CoSb₂O₆ in P3̄1m, trigonal, neutral vacancy on the Sb sublattice, 27-atom host supercell, chemical potentials taken from the elemental phases by r2SCAN (remark: not the ground state) -> defect formation energy 8.59 eV